First-principles data

When an intermediate of the gas-phase ligand exchange Ni(acac)2 + Al(CH3)2Cl → Ni(acac)Cl + Al(acac)(CH3)2 (triplet, with both the old and the new bonds; acac: acetylacetonate) is calculated with ωB97X-D3(BJ), the sum of Hirshfeld charges on the atoms of the first reactant is 0.16 e and the net unpaired spin population on the atoms from the first reactant is 1.95.